DFT results

r²SCAN predicts that the (1 0 0) Ga2Te5 surface (space group I4/m) (3.9 Å film) has a workfunction of 5.8 eV.
GGA-PBEsol gives the (11-20) TiSiC2 surface (space group P6_3mc) (4.8 Å film) a surface energy per unit area of 2.2 J/m2.
PBEsol0 predicts that ordered In0.75Ga0.25P0.25Sb0.75 (space group Amm2) (remark: doubtful: the run may have ended in a false, metastable or unconverged electronic or spin state) has a calculated band gap Eg of 0.3 eV.
r²SCAN predicts that the (11-20) ordered SnSe0.2Te0.8 surface (space group R-3m) (6.6 Å film) (remark: doubtful: it includes the strain energy of another functional's geometry) has a surface energy per unit area of 0.4 J/m2.
GGA-PBE gives a thin film exposing the (100) face of ordered Zr0.5Ti0.5Si (about 8 Å thick (on the ordered crystal's own axes), with Nb for the outermost Ti) an average DOS within approximately ±0.2 eV of the Fermi level of 0.659 states/eV per atom.
GGA-PBEsol gives a neutral aluminum vacancy (site 7 of 8) in GaAl11 (space group Amm2) (36-atom cell, Ga-rich) (remark: doubtful) a formation enthalpy of 0.7 eV.
EAM (force field) predicts that the (1 0 0) Pd2Au3Ag surface (space group C2/m) (11.6 Å film) has a surface energy per unit area of 1.1 J/m2.
MACE-MPA-0 (machine-learned potential) predicts that the (11-20) NiFe surface (space group P-6m2) (8.8 Å film) has a surface energy per unit area of 2.6 J/m2.